Calculated properties

r2SCAN+rVV10 run on individual Cl atom on the (110) surface of Ta finished: d_min(adatom–Ta) at the lowest-energy adsorption site = 2.52 Å, adsorption height at the most stable site, measured from the clean surface's topmost atom = 1.83 Å, q_Bader at the most stable adsorption site = -0.72 e, adatom local spin magnetic moment, magnitude, by Hirshfeld analysis at the energetically most favorable site = 0.00 μ_B
rev-vdW-DF2 run on a single Sb adatom on bare θ-TaN(0001), ending in Ta finished: d_min(adatom–Ta) at the lowest-energy adsorption site = 2.83 Å, adsorption height at the most stable site, measured from the clean surface's topmost atom = 2.24 Å, q_Bader at the most stable adsorption site = -0.53 e, adatom local spin magnetic moment, magnitude, by Hirshfeld analysis at the energetically most favorable site = 0.00 μ_B